First-principles data

At the MACE-MPA-0 (machine-learned potential) level, Pt₃PdZr₂Si₄ (space group C222) (remark: doubtful) shows an enthalpy of mixing ΔH_mix from the I4/mmm end members ZrPt₂Si₂ and ZrPd₂Si₂ of -14.21 meV/atom.
At the HSE03 level, the Ag₂ThBa₂Se₅(100) surface (space group C2/m) (film 6.3 angstroms in thickness) shows a VBM depth below vacuum of 4.12 eV.
At the PBEsol+DMFT level, substitutional Mo on the Zr site in AlV₃Zr₂ (space group R-3m) (x_Mo = 12.5%) shows a maximum dynamically screened moment of a d shell in the paramagnetic state of 0.528 Bohr magnetons and an instantaneous d-shell moment (maximum over sites) of 2.001 Bohr magnetons.
At the PBEsol level, CuAgZr (space group P-6m2) shows an electronic DOS in a window of about ±0.4 eV centered on the Fermi energy of 0.642 states/eV per atom.
At the PBEsol level, the (110) surface of Ti3Mo2Al (space group P4/mmm) (9.1 Å film) shows an electronic DOS in a window of about ±0.2 eV centered on the Fermi energy of 1.159 states/eV per atom.
At the r2SCAN level, substitutional Pt on the Ge site (site 2 of 3) in IrGe₄ (space group P3₁21) (1 of 24 replaced) shows an a of 6.250 Å, a unit-cell parameter c of 7.833 Å, a ⟨d⟩ from the doped site to its 4 NNs of 2.502 Å and a volumetric strain based on volume per atom of 0.891 %.
According to HSE06, the AlBP₂(100) surface (space group Pmn2₁) (film 15.5 angstroms in thickness) has a calculated minimum vertical band gap of 2.257 eV.
According to r2SCAN+rVV10+SOC, a neutral Pt-on-Rh antisite defect in PtRhGe (space group F-43m) (24-atom supercell, elemental reference states) has a formation enthalpy of 0.16 eV.
According to LAK, HfBaAsPO₈ (space group Cm) has a CBM effective mass of 0.57 m_0.
According to HSE06, substitutional As on the Si site in Ti₅GeSi₂ (space group Fmmm) (1 of 8 replaced) has an electronic DOS in a window of about ±0.4 eV centered on the Fermi energy of 0.716 states/eV per atom.
According to r2SCAN, Al₄RhGe (space group I4₁/amd) has a V/N of 17.5 A^3/atom.
At the r2SCAN level, V3GeO8 (space group Immm) shows a crystallographic density Dx of 5.037 g/cm³, a ⟨dNN⟩ of 1.886 Å, an a of 5.927 Å, a b lattice parameter of 6.260 Å, a unit-cell parameter c of 6.280 Å and an average bond length from Ge to its 6 closest atoms of 1.896 Å.
According to r2SCAN, the VMg₅O₆(010) surface (space group C2/m) (film 13.4 angstroms in thickness) has a largest local spin magnetic moment μ_spin of 2.373 Bohr magnetons.
According to r2SCAN, the GaV₂C(10-10) surface (space group P6₃/mmc) (film 7.5 angstroms in thickness) has a vacuum work function of 4.19 eV.
At the r2SCAN+rVV10 level, Ti2TaNbAl10Hg2 (space group Pmm2) (close pair) (remark: doubtful: it includes the strain energy of another functional's geometry) shows an energy of the pair relative to the two isolated defects of -0.877 eV.
At the PBEsol+DMFT level, a neutral Mn monovacancy in MnSe₂O₅ (space group C2/c) (supercell size: 32 atoms) shows a maximum dynamically screened moment of a d shell in the paramagnetic state of 4.847 Bohr magnetons and an instantaneous d-shell moment (maximum over sites) of 4.862 Bohr magnetons.
At the PBEsol level, the W₆Ta(100) surface (space group I4/mmm) (film 4.8 angstroms in thickness) shows a vacuum work function of 4.20 eV.
At the PBEsol+DMFT level, Fe substituting for Al in Ag9Al2Sn (space group P4/mmm) (1 in 4) shows a maximum dynamically screened moment of a d shell in the paramagnetic state of 2.877 Bohr magnetons and an instantaneous d-shell moment (maximum over sites) of 2.949 Bohr magnetons.
At the CAM-B3LYP level, a neutral Ga vacancy (site 5 of 8) in Ga8Te3Se3S2 (space group Cm) (32-atom cell) (remark: doubtful) shows a total spin magnetic moment of the cell of 0.500 Bohr magnetons and a largest local spin magnetic moment μ_spin of 0.204 Bohr magnetons.
According to r2SCAN+rVV10, MnP-type NiGe has an electronic DOS in a window of about ±0.4 eV centered on the Fermi energy of 0.305 states/eV per atom.
According to PBEsol, the Rh₄Cr₃(100) surface (space group C2/m) (film 8.2 angstroms in thickness) (remark: doubtful) has a vacuum work function of 4.48 eV.
At the HSE12s level, a two-dimensional (2D) nanosheet of Nb₂CSe₂ (space group R-3m) (2-layer slab) shows an electronic DOS in a window of about ±0.2 eV centered on the Fermi energy of 0.198 states/eV per atom.
At the LDA level, CdZnMgS₂Se (space group Cc) (remark: doubtful: it includes the strain energy of another functional's geometry) shows a ΔHf of -0.94 eV atom⁻¹.
At the PBEsol+DMFT level, a two-dimensional (2D) nanosheet of Mn₂PbI₆ (space group C2/m) (1L nanosheet) shows a calculated band gap of 3.48 eV.
According to r2SCAN+D3(BJ), ZrCu₂Se₃ (space group P2₁/m) has a ΔHf of -0.83 eV atom⁻¹.
According to r2SCAN, substitutional In on the Ag site in SnAg₂Au (space group P4/mmm) (1 of 16 replaced) has an electronic DOS in a window of about ±0.4 eV centered on the Fermi energy of 0.297 states/eV per atom.
At the LDA level, S substituting for Se (site 2 of 3) in Na2GeSe3 (space group P21/c) (1 in 12) (remark: doubtful: it includes the strain energy of another functional's geometry) shows a substitution energy E_sub of -0.31 eV.
At the r2SCAN level, Na2TiTeO6 (space group R3) shows a ΔHf of -2.19 eV atom⁻¹.
At the OFR2 level, In₂Rh₄V₃Nb (space group Amm2) (remark: doubtful: it includes the strain energy of another functional's geometry) shows a ΔHf of -0.37 eV atom⁻¹.
At the HSE06 level, the (100) surface of CaAu2Al (space group Pnma) (3.7 Å film) (remark: doubtful: it includes the strain energy of another functional's geometry) shows a surface energy of 0.99 J/m2.
At the SOGGA level, β-As₂Te₃ shows a calculated ε(lowest unoccupied) − ε(highest occupied) of 0.170 eV.
At the PET-MAD-S 1.6 (machine-learned potential) level, a neutral Y vacancy (site 1 of 2) in YAgAl (space group P-6m2) (36-atom cell, from the pure elements) (remark: doubtful: a label or description may not fit the structure that was computed) shows a formation enthalpy of 3.12 eV.